Calculated properties

- a-InGaO (In:Ga = 1:5), H atom (neighbours Ga at 1.56 Å (which has 3 O); nearest O at 2.35 and 2.43 Å) at an O vacancy holding one H (charge -1; as H on metal; the missing O was bonded to 1 In and 2 Ga; nearest metals Ga at 1.7 Å, In at 1.8 Å, Ga at 2.2 Å, Ga at 3.2 Å and Ga at 3.3 Å): HSE06 on r2SCAN geometries (remark: such values missed their lab check, which had only other elements; a learned potential made the glass; metals trap two of the electrons, and in HSE06 such forms are almost never as stable as charge +1) quadrupole coupling C_Q of ²H 0.072 MHz, field-gradient asymmetry η 0.12
- a-InZnO (In:Zn = 1:2), H atom (of a hydroxyl; nearest O at 0.987 and 1.78 Å; its O has Zn at 2.00 Å (which has 5 O), In at 2.15 Å (5 O)) at an O vacancy holding two H (charge +2; as one H on metal and a hydroxyl; the missing O was bonded to 2 In and 1 Zn; nearest metals Zn at 1.9 Å, In at 2.0 Å, In at 2.0 Å, In at 3.2 Å and Zn at 3.9 Å): LAK on r2SCAN geometries (remark: such values missed their lab check, which had only other elements; a learned potential made the glass) quadrupole coupling C_Q of ²H 0.226 MHz, field-gradient asymmetry η 0.01
- a-GaZnO (Ga:Zn = 1:5), H atom (neighbours Zn at 1.61 Å (which has 3 O), Ga at 1.72 Å (4 O); nearest O at 2.46 and 2.59 Å) at interstitial H (charge -1; as H on metal; nearest metals Zn at 1.6 Å, Ga at 1.7 Å, Ga at 3.1 Å, Zn at 3.2 Å and Zn at 3.4 Å): HSE06 on r2SCAN geometries (remark: such values missed their lab check, which had only other elements; a learned potential made the glass; usually not the lowest form at this charge) quadrupole coupling C_Q of ²H 0.082 MHz, field-gradient asymmetry η 0.27
- amorphous In-Ga-Zn-O (In:Ga:Zn = 4:1:1), H atom (of a hydroxyl; nearest O at 0.988 and 1.83 Å; its O has In at 2.16 Å (which has 6 O), In at 2.23 Å (5 O), In at 2.51 Å (6 O)) at interstitial H (charge +1; as a hydroxyl; nearest metals Ga at 2.6 Å, In at 2.6 Å, In at 2.8 Å, In at 3.0 Å and In at 3.3 Å): HSE06 on r2SCAN geometries (remark: such values missed their lab check, which had only other elements; a learned potential made the glass; the structure isn't a minimum in HSE06; includes a lasting rearrangement of the glass) quadrupole coupling C_Q of ²H 0.227 MHz, field-gradient asymmetry η 0.07
- amorphous In-Ga-Zn-O (In:Ga:Zn = 3:2:1), H atom (of a hydroxyl; nearest O at 0.974 and 1.90 Å; its O has Ga at 1.96 Å (which has 5 O), In at 2.21 Å (5 O), In at 2.46 Å (6 O)) at an O vacancy holding two H (charge +2; as one H on metal and a hydroxyl; the missing O was bonded to 2 In and 2 Ga; nearest metals Ga at 1.7 Å, In at 2.3 Å, In at 2.4 Å, Ga at 2.6 Å and In at 3.5 Å): DFT (r2SCAN) (remark: such values missed their lab check, which had only other elements; a learned potential made the glass) quadrupole coupling C_Q of ²H 0.267 MHz, field-gradient asymmetry η 0.09
- a-InZnO (In:Zn = 2:1), H atom (of a hydroxyl; nearest O at 0.969 and 2.39 Å; its O has Zn at 2.00 Å (which has 4 O), In at 2.32 Å (6 O), In at 2.46 Å (6 O); H at 2.18 Å) at an O vacancy holding two H (charge +2; as one H on metal and a hydroxyl; the missing O was bonded to 1 In and 2 Zn; nearest metals Zn at 1.7 Å, In at 2.1 Å, Zn at 2.5 Å, In at 3.4 Å and In at 3.5 Å): DFT (r2SCAN) (remark: such values missed their lab check, which had only other elements; a learned potential made the glass) quadrupole coupling C_Q of ²H 0.293 MHz, field-gradient asymmetry η 0.03
- a-InGaO (In:Ga = 2:1), H atom (neighbours In at 1.99 Å (which has 4 O), In at 2.11 Å (5 O), In at 2.31 Å (5 O); nearest O at 2.57 and 2.57 Å) at an O vacancy holding one H (charge +1; as H on metal; the missing O was bonded to 4 In; nearest metals In at 2.1 Å, In at 2.1 Å, In at 2.4 Å, In at 2.5 Å and Ga at 3.4 Å): LAK on r2SCAN geometries (remark: such values missed their lab check, which had only other elements; a learned potential made the glass) quadrupole coupling C_Q of ²H 0.041 MHz, field-gradient asymmetry η 0.37
- a-GaZnO (Ga:Zn = 2:1), H atom (neighbours Ga at 1.64 Å (which has 4 O), Ga at 1.73 Å (4 O); nearest O at 2.33 and 2.53 Å) at an O vacancy holding one H (charge -1; as H on metal; the missing O was bonded to 3 Ga; nearest metals Ga at 1.5 Å, Ga at 2.0 Å, Zn at 2.7 Å, Ga at 2.8 Å and Zn at 3.4 Å): LAK on r2SCAN geometries (remark: such values missed their lab check, which had only other elements; a learned potential made the glass; metals trap two of the electrons) quadrupole coupling C_Q of ²H 0.085 MHz, field-gradient asymmetry η 0.27
- amorphous In-Ga-Zn-O (In:Ga:Zn = 1:3:6), H atom (neighbours Zn at 1.66 Å (which has 3 O), Zn at 1.67 Å (3 O); nearest O at 2.82 and 2.94 Å) at an O vacancy holding two H (charge 0; as two H on metals; the missing O was bonded to 4 Zn; nearest metals Zn at 1.8 Å, Zn at 2.1 Å, Zn at 2.4 Å, Zn at 2.8 Å and Ga at 3.4 Å): LAK on r2SCAN geometries (remark: such values missed their lab check, which had only other elements; a learned potential made the glass) quadrupole coupling C_Q of ²H 0.065 MHz, field-gradient asymmetry η 0.44
- amorphous Ga-Zn oxide (Ga:Zn = 5:1), H atom (neighbours Ga at 1.55 Å (which has 3 O), Ga at 2.17 Å (3 O); nearest O at 2.43 and 2.49 Å; H at 2.13 Å) at an O vacancy holding two H (charge 0; as two H on metals; the missing O was bonded to 3 Ga; nearest metals Ga at 1.7 Å, Ga at 1.9 Å, Ga at 2.3 Å, Ga at 3.3 Å and Ga at 3.4 Å): HSE06 on r2SCAN geometries (remark: such values missed their lab check, which had only other elements; a learned potential made the glass) quadrupole coupling C_Q of ²H 0.080 MHz, field-gradient asymmetry η 0.20
- a-InGaO (In:Ga = 3:1), H atom (neighbours In at 1.84 Å (which has 5 O), In at 1.86 Å (5 O); nearest O at 2.40 and 2.53 Å; H at 2.20 Å) at an O vacancy holding two H (charge 0; as two H on metals; the missing O was bonded to 3 In and 1 Ga; nearest metals In at 2.1 Å, Ga at 2.2 Å, In at 2.3 Å, In at 2.4 Å and In at 3.3 Å): HSE06 on r2SCAN geometries (remark: such values missed their lab check, which had only other elements; a learned potential made the glass) quadrupole coupling C_Q of ²H 0.085 MHz, field-gradient asymmetry η 0.07
- amorphous In-Ga-Zn-O (In:Ga:Zn = 5:1:6), H atom (neighbours Zn at 1.87 Å (which has 3 O), In at 2.00 Å (5 O); nearest O at 2.38 and 2.55 Å) at an O vacancy with one H 2.1 Å away (charge -1; as H on metal; the missing O was bonded to 2 In and 2 Zn; the metals nearest to the vacant site are In at 1.4 Å, Zn at 2.2 Å, Zn at 2.6 Å, Zn at 2.7 Å and In at 2.7 Å): DFT (r2SCAN) (remark: such values missed their lab check, which had only other elements; a learned potential made the glass; the structure isn't a minimum in HSE06; it may ionize in a larger cell; metals trap two of the electrons, and in HSE06 such forms are almost never as stable as charge +1) quadrupole coupling C_Q of ²H 0.038 MHz, field-gradient asymmetry η 0.11
- amorphous Ga2O3, H atom (neighbours Ga at 1.62 Å (which has 4 O), Ga at 1.78 Å (3 O); nearest O at 2.40 and 2.46 Å; H at 2.18 Å) at an O vacancy holding two H (charge 0; as two H on metals; the missing O was bonded to 3 Ga; nearest metals Ga at 1.6 Å, Ga at 2.0 Å, Ga at 2.1 Å, Ga at 3.0 Å and Ga at 3.6 Å): DFT (r2SCAN) (remark: such values missed their lab check, which had only other elements; a learned potential made the glass) quadrupole coupling C_Q of ²H 0.078 MHz, field-gradient asymmetry η 0.25
- amorphous In-Ga-Zn-O (In:Ga:Zn = 1:4:1), H atom (neighbours Ga at 1.60 Å (which has 4 O); nearest O at 2.68 and 2.69 Å) at an O vacancy holding one H (charge +1; as H on metal; the missing O was bonded to 2 Ga; nearest metals Ga at 1.8 Å, Ga at 2.4 Å, Zn at 2.7 Å, Ga at 2.9 Å and Zn at 3.0 Å): LAK on r2SCAN geometries (remark: such values missed their lab check, which had only other elements; a learned potential made the glass) quadrupole coupling C_Q of ²H 0.068 MHz, field-gradient asymmetry η 0.07
- a-InZnO (In:Zn = 5:1), H atom (neighbours In at 1.86 Å (which has 3 O); nearest O at 2.61 and 2.70 Å) at an O vacancy holding two H (charge 0; as two H on metals; the missing O was bonded to 3 In; nearest metals In at 1.8 Å, In at 2.2 Å, In at 2.3 Å, In at 3.1 Å and In at 3.3 Å): HSE06 on r2SCAN geometries (remark: such values missed their lab check, which had only other elements; a learned potential made the glass; includes a lasting rearrangement of the glass) quadrupole coupling C_Q of ²H 0.038 MHz, field-gradient asymmetry η 0.26
- amorphous In-Ga-Zn-O (In:Ga:Zn = 2:1:3), H atom (of a hydroxyl; nearest O at 1.006 and 1.62 Å; its O has Zn at 2.12 Å (which has 4 O), In at 2.24 Å (6 O), In at 2.26 Å (5 O)) at interstitial H (charge -1; as a hydroxyl; nearest metals Zn at 2.6 Å, Zn at 2.6 Å, In at 2.6 Å, In at 2.8 Å and In at 2.8 Å): DFT (r2SCAN) (remark: such values missed their lab check, which had only other elements; a learned potential made the glass; it may ionize in a larger cell; metals trap two of the electrons, and in HSE06 such forms are almost never as stable as charge +1; includes a lasting rearrangement of the glass) quadrupole coupling C_Q of ²H 0.179 MHz, field-gradient asymmetry η 0.05
- InGaZnO4 in the amorphous phase, H atom (neighbours Zn at 1.61 Å (which has 2 O), Zn at 2.00 Å (4 O); nearest O at 2.47 and 2.80 Å) at an O vacancy with one H 2.2 Å away (charge -1; as H on metal; the missing O was bonded to 1 Ga and 2 Zn; the metals nearest to the vacant site are Zn at 1.6 Å, Ga at 1.7 Å, Zn at 1.7 Å, Zn at 2.7 Å and Zn at 3.3 Å): LAK on r2SCAN geometries (remark: such values missed their lab check, which had only other elements; a learned potential made the glass; it may ionize in a larger cell; metals trap two of the electrons, and in HSE06 such forms are almost never as stable as charge +1) quadrupole coupling C_Q of ²H 0.069 MHz, field-gradient asymmetry η 0.07
- amorphous In-Ga-Zn-O (In:Ga:Zn = 5:1:3), H atom (of a hydroxyl; nearest O at 0.969 and 2.39 Å; its O has In at 2.10 Å (which has 5 O), In at 2.23 Å (6 O)) at interstitial H (charge -1; as a hydroxyl; nearest metals In at 2.5 Å, In at 2.6 Å, In at 2.6 Å, Ga at 2.7 Å and Zn at 3.0 Å): LAK on r2SCAN geometries (remark: such values missed their lab check, which had only other elements; a learned potential made the glass; it may ionize in a larger cell; metals trap two of the electrons, and in HSE06 such forms are almost never as stable as charge +1) quadrupole coupling C_Q of ²H 0.292 MHz, field-gradient asymmetry η 0.01
- amorphous In-Ga-Zn-O (In:Ga:Zn = 2:1:1), H atom (neighbours Ga at 1.53 Å (which has 3 O); nearest O at 2.14 and 2.80 Å) at an O vacancy with one H 3.1 Å away (charge -1; as H on metal; the missing O was bonded to 1 Ga and 2 Zn; the metals nearest to the vacant site are Zn at 1.6 Å, Ga at 1.6 Å, Zn at 2.2 Å, Zn at 2.6 Å and In at 3.3 Å): DFT (r2SCAN) (remark: such values missed their lab check, which had only other elements; a learned potential made the glass; the structure isn't a minimum in HSE06; it may ionize in a larger cell; metals trap two of the electrons, and in HSE06 such forms are almost never as stable as charge +1) quadrupole coupling C_Q of ²H 0.080 MHz, field-gradient asymmetry η 0.11
- a-GaZnO (Ga:Zn = 1:2), H atom (neighbours Ga at 1.58 Å (which has 3 O), Zn at 1.89 Å (3 O); nearest O at 2.60 and 2.63 Å) at an O vacancy holding one H (charge -1; as H on metal; the missing O was bonded to 2 Ga and 1 Zn; nearest metals Zn at 1.8 Å, Ga at 1.9 Å, Ga at 2.1 Å, Zn at 2.7 Å and Ga at 3.4 Å): DFT (r2SCAN) (remark: such values missed their lab check, which had only other elements; a learned potential made the glass; metals trap two of the electrons, and in HSE06 such forms are almost never as stable as charge +1) quadrupole coupling C_Q of ²H 0.076 MHz, field-gradient asymmetry η 0.19
- a-InZnO (In:Zn = 1:1), H atom (neighbours Zn at 1.74 Å (which has 4 O), Zn at 1.78 Å (3 O); nearest O at 2.52 and 2.89 Å) at an O vacancy with one H 2.3 Å away (charge -1; as H on metal; the missing O was bonded to 1 In and 3 Zn; the metals nearest to the vacant site are In at 1.9 Å, Zn at 2.0 Å, Zn at 2.2 Å, Zn at 2.2 Å and In at 3.0 Å): DFT (r2SCAN) (remark: such values missed their lab check, which had only other elements; a learned potential made the glass; it may ionize in a larger cell; metals trap two of the electrons, and in HSE06 such forms are almost never as stable as charge +1; the sign means little, as η is near 1) quadrupole coupling C_Q of ²H -0.033 MHz, field-gradient asymmetry η 0.89
- In2O3 in the amorphous phase, H atom (neighbours In at 1.81 Å (which has 4 O), In at 2.27 Å (5 O); nearest O at 2.47 and 2.49 Å; H at 2.12 Å) at an O vacancy holding two H (charge 0; as two H on metals; the missing O was bonded to 4 In; nearest metals In at 2.0 Å, In at 2.2 Å, In at 2.3 Å, In at 2.4 Å and In at 3.3 Å): DFT (r2SCAN) (remark: such values missed their lab check, which had only other elements; a learned potential made the glass) quadrupole coupling C_Q of ²H 0.055 MHz, field-gradient asymmetry η 0.06
- a-InZnO (In:Zn = 1:3), H atom (neighbours Zn at 1.70 Å (which has 3 O), Zn at 1.79 Å (4 O); nearest O at 2.50 and 2.61 Å) at an O vacancy with one H 2.4 Å away (charge -1; as H on metal; the missing O was bonded to 1 In and 3 Zn; the metals nearest to the vacant site are In at 1.7 Å, Zn at 1.8 Å, Zn at 2.0 Å, Zn at 2.3 Å and In at 3.3 Å): LAK on r2SCAN geometries (remark: such values missed their lab check, which had only other elements; a learned potential made the glass; it may ionize in a larger cell; metals trap two of the electrons, and in HSE06 such forms are almost never as stable as charge +1; the sign means little, as η is near 1) quadrupole coupling C_Q of ²H -0.032 MHz, field-gradient asymmetry η 0.93
- amorphous In-Ga-Zn-O (In:Ga:Zn = 2:3:1), H atom (neighbours Ga at 1.66 Å (which has 4 O), In at 2.38 Å (5 O); nearest O at 2.56 and 2.57 Å) at an O vacancy holding one H (charge +1; as H on metal; the missing O was bonded to 1 In, 2 Ga and 1 Zn; nearest metals Ga at 2.0 Å, Zn at 2.1 Å, In at 2.3 Å, Ga at 2.4 Å and Ga at 3.4 Å): DFT (r2SCAN) (remark: such values missed their lab check, which had only other elements; a learned potential made the glass; includes a lasting rearrangement of the glass) quadrupole coupling C_Q of ²H 0.061 MHz, field-gradient asymmetry η 0.13
- amorphous In-Ga-Zn-O (In:Ga:Zn = 2:1:2), H atom (neighbours In at 1.83 Å (which has 5 O), In at 2.22 Å (5 O); nearest O at 2.49 and 2.52 Å) at interstitial H (charge -1; as H on metal; nearest metals In at 1.8 Å, In at 2.2 Å, Ga at 2.7 Å, Zn at 2.8 Å and Ga at 2.9 Å): HSE06 on r2SCAN geometries (remark: such values missed their lab check, which had only other elements; a learned potential made the glass; usually not the lowest form at this charge) quadrupole coupling C_Q of ²H 0.044 MHz, field-gradient asymmetry η 0.29
- amorphous In-Ga-Zn-O (In:Ga:Zn = 1:1:4), H atom (of a hydroxyl; nearest O at 0.970 and 1.91 Å; its O has Zn at 1.97 Å (which has 5 O), Zn at 2.07 Å (5 O), Zn at 2.09 Å (5 O)) at interstitial H (charge +1; as a hydroxyl; nearest metals Zn at 2.4 Å, Zn at 2.4 Å, Zn at 2.5 Å, Zn at 2.7 Å and In at 2.7 Å): HSE06 on r2SCAN geometries (remark: such values missed their lab check, which had only other elements; a learned potential made the glass) quadrupole coupling C_Q of ²H 0.274 MHz, field-gradient asymmetry η 0.02
- amorphous In-Ga-Zn-O (In:Ga:Zn = 3:1:2), H atom (neighbours In at 1.81 Å (which has 4 O), In at 2.16 Å (4 O); nearest O at 2.49 and 2.81 Å) at an O vacancy holding one H (charge -1; as H on metal; the missing O was bonded to 3 In; nearest metals In at 1.9 Å, In at 2.2 Å, In at 2.2 Å, Zn at 3.5 Å and Zn at 3.5 Å): LAK on r2SCAN geometries (remark: such values missed their lab check, which had only other elements; a learned potential made the glass; it may ionize in a larger cell; metals trap two of the electrons, and in HSE06 such forms are almost never as stable as charge +1; includes a lasting rearrangement of the glass) quadrupole coupling C_Q of ²H 0.066 MHz, field-gradient asymmetry η 0.03
- amorphous In-Ga-Zn-O (In:Ga:Zn = 3:1:1), H atom (of a hydroxyl; nearest O at 0.979 and 1.78 Å; its O has In at 2.17 Å (which has 6 O), In at 2.18 Å (6 O)) at interstitial H (charge -1; as a hydroxyl; nearest metals Ga at 2.6 Å, Ga at 2.7 Å, In at 2.7 Å, In at 2.8 Å and In at 3.2 Å): LAK on r2SCAN geometries (remark: such values missed their lab check, which had only other elements; a learned potential made the glass; metals trap two of the electrons, and in HSE06 such forms are almost never as stable as charge +1) quadrupole coupling C_Q of ²H 0.245 MHz, field-gradient asymmetry η 0.04
- a-InGaO (In:Ga = 1:1), H atom (neighbours Ga at 1.56 Å (which has 3 O), In at 2.05 Å (5 O); nearest O at 2.37 and 2.46 Å) at an O vacancy holding one H (charge +1; as H on metal; the missing O was bonded to 2 In and 2 Ga; nearest metals Ga at 1.6 Å, In at 2.2 Å, In at 2.3 Å, Ga at 2.6 Å and Ga at 3.6 Å): DFT (r2SCAN) (remark: such values missed their lab check, which had only other elements; a learned potential made the glass) quadrupole coupling C_Q of ²H 0.097 MHz, field-gradient asymmetry η 0.12